Simulation summary

Crystal & Symmetry & Functional & Remark & Energy of mixing from Sb2S3 and P2S3 in the Pnma structure [meV/atom] \\
\hline
Sb$_7$PS$_{12}$ & Pm & rev-vdW-DF2 & doubtful: the cell and its end members may not have kept one structure & 14.73 \\